Calculated properties

| formula | functional | remark | result |
|---|---|---|---|
| amorphous Fe65Hf20Co9Si6 | r²SCAN | a learned potential made the glass | harmonic phonon specific heat at 100 K 0.182 J/(g K); harmonic phonon specific heat at 150 K 0.238 J/(g K); harmonic phonon specific heat at 200 K 0.266 J/(g K); harmonic phonon specific heat at 250 K 0.281 J/(g K); harmonic phonon specific heat at room temperature 0.291 J/(g K); harmonic phonon specific heat at 400 K 0.300 J/(g K) |
| a-Si0.623B0.377:H (23 at.% H, ρ = 2.258 g/cm³) | r²SCAN+rVV10 | a learned potential made the glass | harmonic phonon specific heat at 500 K 1.13 J/(g K); harmonic phonon specific heat at 600 K 1.20 J/(g K) |
| amorphous arsenic-tellurium-selenium (25 at.% As, 15 at.% Te and 60 at.% Se) | r²SCAN+rVV10 | a learned potential made the glass | harmonic phonon specific heat at 100 K 0.215 J/(g K); harmonic phonon specific heat at 150 K 0.250 J/(g K); harmonic phonon specific heat at 200 K 0.267 J/(g K); harmonic phonon specific heat at 250 K 0.275 J/(g K); harmonic phonon specific heat at room temperature 0.280 J/(g K); harmonic phonon specific heat at 400 K 0.285 J/(g K) |
| amorphous gallium-germanium-tellurium-selenium (27 at.% Ga, 5 at.% Ge, 47 at.% Te and 21 at.% Se) | r²SCAN+rVV10 | a learned potential made the glass | harmonic phonon specific heat at 100 K 0.188 J/(g K); harmonic phonon specific heat at 150 K 0.218 J/(g K); harmonic phonon specific heat at 200 K 0.231 J/(g K); harmonic phonon specific heat at 250 K 0.238 J/(g K); harmonic phonon specific heat at room temperature 0.242 J/(g K); harmonic phonon specific heat at 400 K 0.246 J/(g K) |
| amorphous Sn44Al30Si14In12 oxide | r²SCAN+rVV10 | a learned potential made the glass | harmonic phonon specific heat at 100 K 0.173 J/(g K); harmonic phonon specific heat at 150 K 0.269 J/(g K); harmonic phonon specific heat at 200 K 0.348 J/(g K); harmonic phonon specific heat at 250 K 0.410 J/(g K); harmonic phonon specific heat at room temperature 0.457 J/(g K); harmonic phonon specific heat at 400 K 0.521 J/(g K) |
| amorphous Ge31Sb23As8Te38 | r²SCAN+rVV10 | a learned potential made the glass | harmonic phonon specific heat at 100 K 0.185 J/(g K); harmonic phonon specific heat at 150 K 0.210 J/(g K); harmonic phonon specific heat at 200 K 0.221 J/(g K); harmonic phonon specific heat at 250 K 0.227 J/(g K); harmonic phonon specific heat at room temperature 0.230 J/(g K); harmonic phonon specific heat at 400 K 0.233 J/(g K) |
| amorphous Hf54Si24Sr11Zr11 oxide | r²SCAN+rVV10 | a learned potential made the glass | harmonic phonon specific heat at 500 K 0.409 J/(g K); harmonic phonon specific heat at 600 K 0.426 J/(g K) |
| amorphous germanium-tellurium-sulfur (18 at.% Ge, 52 at.% Te and 30 at.% S) | r²SCAN+rVV10 | a learned potential made the glass; the alloy has partly unmixed | harmonic phonon specific heat at 100 K 0.193 J/(g K); harmonic phonon specific heat at 150 K 0.226 J/(g K); harmonic phonon specific heat at 200 K 0.245 J/(g K); harmonic phonon specific heat at 250 K 0.256 J/(g K); harmonic phonon specific heat at room temperature 0.262 J/(g K); harmonic phonon specific heat at 400 K 0.269 J/(g K) |